DFT results

Within PBEsol+DMFT at 600 K, Ba2FeReO6 (P6_3mc, hexagonal) (double counting: following, kelvin: 600) is found to have a magnetic-ion contribution to the states at the poorer edge of the DMFT gap (0 if there is no gap or a wide band sets it) of 0.0 %.

ThMnCo4 (P-6m2, hexagonal) (double counting: fixed, kelvin: 600) was studied in PBEsol+DMFT at 600 K with a fixed double counting, where its magnetic-ion contribution to the states at the poorer edge of the DMFT gap (0 if there is no gap or a wide band sets it) equals 0.0 %.

Within PBEsol+DMFT at 600 K, BeMnO2 (I-42d, tetragonal) (double counting: following, kelvin: 600) is found to have a magnetic-ion contribution to the states at the poorer edge of the DMFT gap (0 if there is no gap or a wide band sets it) of 0.0 %.

Within PBEsol+DMFT at 600 K with U = 6.8 eV and no U on the anions, BeMnSiO4 (I-4, tetragonal) (u: 6.8, double counting: following, kelvin: 600) is found to have a magnetic-ion contribution to the states at the poorer edge of the DMFT gap (0 if there is no gap or a wide band sets it) of 0.0 %.

CoPt2Se4 (Fd-3m) (double counting: fixed, kelvin: 600) was studied in PBEsol+DMFT at 600 K with a fixed double counting, where its magnetic-ion contribution to the states at the poorer edge of the DMFT gap (0 if there is no gap or a wide band sets it) equals 0.0 %.

K2AgCuF6 (Fm-3m, cubic) (double counting: following, kelvin: 600) was studied in PBEsol+DMFT at 600 K, where its magnetic-ion contribution to the states at the poorer edge of the DMFT gap (0 if there is no gap or a wide band sets it) equals 24 %.

CdFeF4 (C2/c) (double counting: following, kelvin: 600) was studied in PBEsol+DMFT at 600 K, where its magnetic-ion contribution to the states at the poorer edge of the DMFT gap (0 if there is no gap or a wide band sets it) equals 0.0 %.

Mn2BeB2 (Immm, orthorhombic) (double counting: fixed, kelvin: 600) was studied in PBEsol+DMFT at 600 K with a fixed double counting, where its magnetic-ion contribution to the states at the poorer edge of the DMFT gap (0 if there is no gap or a wide band sets it) equals 0.0 % and its average long-lived magnetic moment of the Mn atoms from DMFT equals 1.0 Bohr magnetons.

Mn(HCO3)2 (Pbca) was studied in PBEsol+DMFT at 600 K, where its magnetic-ion contribution to the states at the poorer edge of the DMFT gap (0 if there is no gap or a wide band sets it) equals 4 % and its average long-lived magnetic moment of the Mn atoms from DMFT equals 4.9 Bohr magnetons.

Within PBEsol+DMFT at 600 K, inverse trirutile Cr2TeO6 is found to have a magnetic-ion contribution to the states at the poorer edge of the DMFT gap (0 if there is no gap or a wide band sets it) of 51 % and an average long-lived magnetic moment of the Cr atoms from DMFT of 2.9 Bohr magnetons.

Co5Ga3 (Immm, orthorhombic) (double counting: fixed, kelvin: 600) was studied in PBEsol+DMFT at 600 K with a fixed double counting, where its magnetic-ion contribution to the states at the poorer edge of the DMFT gap (0 if there is no gap or a wide band sets it) equals 0.0 %.

alpha-MnTe (P63/mmc) (double counting: following, kelvin: 600) was studied in PBEsol+DMFT at 600 K, where its magnetic-ion contribution to the states at the poorer edge of the DMFT gap (0 if there is no gap or a wide band sets it) equals 0.0 %.